First-principles data

β-Si3N4, Ti in an interstitial position, charge 0, spin 1, about Ci symmetry, nucleus: Ti with 6 N at 2.44 to 2.46 Å and 6 Si at 2.71 to 2.81 Å, part of the defect and with the most spin by DD-PBE0 on HSE06 geometries (remark: transition-metal guests' couplings missed their lab check; this charge is never the stable one; much of the isotropic part may be the PAW potential's error; the orbital term is left out, and may be large) -> A_iso(⁴⁷Ti) -12.5 MHz
anatase TiO2 in I41/amd, vacancy of Ti, charge 0, spin 1, about C1 symmetry, nucleus: Ti with 6 O at 1.77 to 2.47 Å, 3.36 Å from the atom with the most spin by PBEsol on HSE06 geometries (remark: the state is in doubt) -> A_iso(⁴⁷Ti) -0.12 MHz, dipolar hyperfine constant T for ⁴⁷Ti (A∥ = a_iso + 2T) -0.50 MHz, ⁴⁷Ti QCC 48.9 MHz, spin density integrated over the atom's Voronoi cell 0.007 electrons